First-principles data

α-quartz SiO2(10-10) with 7.6 vicinal silanols per nm², etch step (*O)2SiF2 + HF(g) + H2O(g) → (*O)SiF3 + *OH + H2O(g) (HF breaking the Si-O back bond, with H2O as the proton's relay; once the site has reacted with 1 HF), 1.31 nm² cell by RPBE//r2SCAN+rVV10 (remark: not checked against measurements) -> co-adsorption energy of both molecules before reaction (negative if bound) -0.81 eV, reaction energy (from the separated reactants to the separated products) -0.11 eV, reaction energy (from the separated reactants to the separated products, at the best site found) -0.34 eV, reaction energy (from the separated reactants to the adsorbed products, before desorption) 0.39 eV
Ge(100)-(2×1):Br with one Br per dimer atom, etch step (*Ge)2(*GeBr)GeBr + H2O(g) + H2O(g) → (*Ge)2(*GeBr)Ge(OH) + HBr(g) + H2O(g) (H2O replacing Br, with a second H2O as the proton's relay), 1.28 nm² slab model by r2SCAN+rVV10 (remark: not checked against measurements) -> co-adsorption energy of both molecules before reaction (negative if bound) -1.01 eV, reaction energy (from the separated reactants to the separated products) 0.71 eV, reaction energy (from the separated reactants to the adsorbed products, before desorption) -0.10 eV, desorption energy of both gaseous products 0.81 eV
(0001) surface of β-Si3N4 terminated by NH2 (6.0 nm⁻²) and NH (6.0 nm⁻²), etch step (*N)2(*NH)SiBr + HF(g) + H2O(g) → (*N)2SiBrF···*NH2 + H2O(g) (HF adding across the Si-N back bond (to *NH), with H2O as the proton's relay), 1.50 nm² slab model by rev-vdW-DF2//r2SCAN+rVV10 (remark: not checked against measurements; a proton is already shared or passed in the adsorbed state) -> co-adsorption energy of both molecules before reaction (negative if bound) -1.41 eV